When a (001)-oriented rock-salt hafnium(III) nitride surface [Fm-3m] (11.2 Å film) is calculated with PBE, the density of states N(E) averaged over approximately E_F ± 0.2 eV is 0.321 states/eV per atom.

We ran r2SCAN on TiHfPb2O6 [Pmm2] and found that its calculated band-gap energy is 2.71 eV.

When SnHfSi2O8 [I-4m2] is calculated with SevenNet-0 (machine-learned potential), the v_t (polycrystal) is 3.894 km/s and the Debye temperature from elastic wave velocities is 581.5 K.

We ran r2SCAN on SnGeSi4O12 [C2] and found that its electron effective mass m* is 0.63 mₑ.

We ran HSE06@PBE on a (001)-oriented GeSi2N4 surface [P2_1/m] (13.6 Å film) and found that its E_vac − E_VBM is 8.04 eV.

When Zn3MgO4 [R-3m] is calculated with PBE, the V/N is 10.0 Å3/atom.

We ran HSE03 on a sheet of ScFeCl6 and found that its maximum local spin moment is 4.098 Bohr magnetons.

We ran r2SCAN on a (001)-oriented rock-salt rubidium fluoride surface [Fm-3m] (11.5 Å film) and found that its mean NN distance is 2.774 Å, its separation of the film's two opposite outermost atomic planes is 8.441 Å and its shortest interatomic distance d_min is 2.767 Å.